Task: estimate the r2SCAN on HSE06 geometries result for a vacancy of O in hexagonal La2O3 [P-3m1] (charge -2, spin 1, on the O site with 4 La at a mean 2.39 Å, about C3v symmetry, nucleus: La with 7 O at 2.36 to 2.78 Å, 5.43 Å from the atom with the most spin, mean of 3 alike) (remark: hardly checked against measurements for such a metal; the orbital term is left out, and may be large; the isotropic part lacks core polarization).
Answer: isotropic ¹³⁹La hyperfine coupling a -8.82 MHz and axial ¹³⁹La hyperfine coupling b (A∥ = a + 2b) 1.13 MHz